DFT results

Within optB88-vdW, Ti2VO6 (Pnnm) is found to have a net magnetic moment of 0.11 μB/atom. Within GGA-PBEsol, substitutional oxygen on the nitrogen site (O_N) (next to 3 Hf and 3 Zr) in Hf₂Zr₂VN₅ (R-3m, No. 166) (on 1 of 20 sublattice sites) is found to have a net spin moment of the cell of 0.056 μB and a largest spin moment on one atom of 1.011 μB. Within HSE, Pt₃Ni₂Al(010) surface (Cmmm, No. 65) (5.8 Å thick layer) (remark: doubtful: it includes the strain energy of another functional's geometry) is found to have a surface energy of 1.88 J/m2. Within HSE, the (110) surface of NaTl2AlF6 (Fm-3m) (8.8 Å film) is found to have a surface energy of 0.30 J/m2. Within vdW-DF3-opt2, substitutional bismuth on the yttrium site (Bi_Y) in Y₃ScO₆ (R-3, No. 148) (on 1 of 12 sublattice sites) is found to have a theoretical widest gap near the Fermi level of 3.862 eV and a theoretical gap between filled and empty levels of 3.862 eV. The (001) surface of LiO2 (Pa-3) (12.0 Å film) was studied in HSE, where its theoretical band gap equals 0.00 eV. Neutral antisite tellurium on the sulfur sublattice (Te_S) (site 2 of 2) in Hf₃S₂Se₃Te (Cm, No. 8) (vs. pure elements, 27 atoms/cell) was studied in optB88-vdW (remark: doubtful: it includes the strain energy of another functional's geometry), where its formation energy equals 1.53 eV. ScVO₃ (R3c, No. 161) was studied in PET-OMat-S (machine-learned potential), where its volume equals 11.3 Å³/atom.